Computed values

Q: What does r2SCAN ΔSCF on r2SCAN+rVV10 geometries give for a C atom (in a molecule with no bond to the surface; bonded to 2 H, N and C; one of 4 alike) of intact adsorbed Zr(NEtMe)4 on amorphous SiO2 with 4.1 Si-CH3 per nm² (coverage 0.69 per nm²) (remark: not checked against measurements; one small patch, and a learned potential made the glass)?
A: The core-level C 1s binding-energy shift (relative to C bonded to 2 H, N and C in gaseous Zr(NEtMe)4) is -0.76 eV, the initial-state part of the C 1s shift (relative to C bonded to 2 H, N and C in gaseous Zr(NEtMe)4) is -0.14 eV and the final-state (screening) part of the C 1s shift (relative to C bonded to 2 H, N and C in gaseous Zr(NEtMe)4) is -0.62 eV.